Simulation summary

PBE-D3 gives B(C(C(F)(F)F)C(F)(F)F)Cl2, 200 °C a saddle-point energy on oxide of 0.09 eV, a ΔE$_{rxn}$ on oxide of -0.64 eV and a log₁₀ S (selectivity for oxide) of -3.08.